DFT results

With r2SCAN+rVV10, we obtain for a surface Al atom (bonded to 9 Al, and to Co of the adsorbate; 0.1 Å above the adsorbate-free surface's top heavy atom) beside the adsorbed product of the step CoCp2 → Co(C5H5)* + C5H5* on bare Al(111) surface (θ = 0.91 nm⁻²) (remark: the product may have lower forms) a shortest Al-Al bond distance of 2.81 Å, a maximum bond distance r_max(Al–Al) of 2.96 Å and a substrate–adsorbate bond distance d(Al–Co) of 2.52 Å.